First-principles data

MgZr (R-3m), (11-20)-oriented surface, slab thickness = 6.1 Å by GGA-PBEsol => density of states within about 0.2 eV of the Fermi energy 1.163 states/eV per atom